DFT results

HSE06 predicts that SnO (P2₁/c) has a net moment of 0.00 μB per atom. r²SCAN predicts that InAlO2 (Pbca) has a net moment of 0.00 μB per atom. GGA-PBEsol predicts that Sr2PtH4 (I4/mmm) has a net moment of 0.00 μB per atom. r²SCAN predicts that LiScPd₂ (Fm3̄m) has a net moment of 0.00 μB per atom. r²SCAN predicts that cubic Laves phase PrOs₂ (remark: 4f moments left out) has a net moment of 0.00 μB per atom. When PrOs2 (P63/mmc) is measured, the saturation moment per atom is 0.487 μB. r²SCAN gives Sc6WO12 (R-3) a net moment of 0.00 μB per atom. GGA-PBEsol predicts that Hf2CN (R-3m) has a net moment of 0.00 μB per atom. r²SCAN predicts that FeGeSe2 (Pc) has a net moment of 0.00 μB per atom. HSE06 gives CdZnGe₂O₆ (P3̄) a net moment of 0.00 μB per atom. r²SCAN gives MoP₃ (Pnma) a net moment of 0.00 μB per atom. r2SCAN+D4 gives BiSeCl (C2/m) a net moment of 0.00 μB per atom. r²SCAN predicts that CsCl-type HfPd has a net moment of 0.00 μB per atom. r²SCAN gives GaHf₂GeTe₂ (P4̄m2) a net moment of 0.00 μB per atom. r²SCAN gives Mg₄CuTl₅ (P4/m) a net moment of 0.00 μB per atom. rev-vdW-DF2 predicts that Hg₂HfCl₆ (P1̄) has a net moment of 0.00 μB per atom. r²SCAN predicts that AcInSe2 (R-3m) has a net moment of 0.00 μB per atom. HSE06 gives hexagonal LaCl₃ a net moment of 0.00 μB per atom. rev-vdW-DF2 predicts that PbSnI₄ (Pmm2) has a net moment of 0.00 μB per atom. r²SCAN gives AcB₆ (Im3̄m) a net moment of 0.00 μB per atom. r²SCAN gives La2O2Se (P-3m1) a net moment of 0.00 μB per atom. r²SCAN predicts that ordered Zr₀.₅Ti₀.₅O₂ (Pc) has a net moment of 0.00 μB per atom. r²SCAN gives Ba₂CoS₃ (Pnma) a net moment of 0.00 μB per atom. GGA-PBEsol gives Sc₂TcAl (P4/mmm) a net moment of 0.00 μB per atom. r2SCAN+rVV10 gives LiThSb2 (P4/nmm) a net moment of 0.00 μB per atom. r2SCAN+rVV10 gives GeAsTe₂I (P3m1) a net moment of 0.00 μB per atom. HSE06 predicts that Ba₂TiO₄ (I4/mmm) has a net moment of 0.00 μB per atom. r²SCAN gives KInW2O8 (P-3m1) a net moment of 0.00 μB per atom. r²SCAN predicts that Ni₅GaAs (P4/mmm) has a net moment of 0.00 μB per atom. r²SCAN gives PtF₄ (Fdd2) a net moment of 0.00 μB per atom. r²SCAN gives CaRhIn₅ (P4/mmm) a net moment of 0.00 μB per atom. HSE06 gives ordered Ba₀.₅Sr₀.₅O (Pmmn) a net moment of 0.00 μB per atom. r2SCAN+rVV10 gives YSc₃(BO₃)₄ (R32) a net moment of 0.00 μB per atom.